In3Al3P2As4 (Cm) by DFT (PBEsol) => ΔE_f -0.32 eV per atom
Sc2Ca2CAs2 (No. 187), under uniaxial strain of +2.4% in the [0001] direction by PET-MAD-S 1.6 (machine-learned potential) => average volume per atom 23.7 Å³ per atom